{"compound": "amorphous InGaZnO4", "system": "O atom (of a hydroxyl; neighbours Zn at 1.99 Å (which has 5 O), Ga at 2.01 Å (5 O), Zn at 2.25 Å (4 O); H at 0.989 Å; 0.99 Å from the defect) at interstitial H (charge +1; as a hydroxyl; nearest metals Ga at 2.5 Å, Zn at 2.5 Å, Zn at 2.7 Å, Ga at 2.7 Å and Ga at 2.8 Å)", "method": "r2SCAN with a full core hole", "remark": "such values missed their lab check; a learned potential made the glass; includes a lasting rearrangement of the glass", "O K-edge NEXAFS onset shift referenced to the same atom without the defect [eV]": 1.84, "centre-of-gravity shift of the O K-edge absorption spectrum with respect to the same atom in the defect-free cell [eV]": 0.88}